{"compound": "YFe2Ga2C", "space_group": "P4/mmm", "system": "neutral Ga-on-Fe antisite (Ga_Fe), 24-atom cell, from the pure elements", "method": "r2SCAN", "remark": "doubtful: a missing or small moment may come from starting with too little spin, or none", "energy of formation [eV]": 2.08}